HSE06 predicts that Sc on Mo's site in free-standing monolayer 2H-MoTe2 (remark: such sites, shapes and spins missed their lab check) has a distance from the Sc atom to its nearest neighbour, Te (charge -2) of 2.81 Å and a Bader charge of the Sc atom (charge -2) of 1.58 e.